InGaZnO4 (space group P2/m, No. 10), Zn-on-Ga antisite next to a Zn-on-Ga antisite, Ga and Zn ordered in rows, charge -1, spin 1/2, about Cs symmetry by r2SCAN on HSE06 geometries -> total gallium spin population 0.00 electrons, total indium spin population 0.00 electrons, total oxygen spin population 0.94 electrons, total zinc spin population 0.06 electrons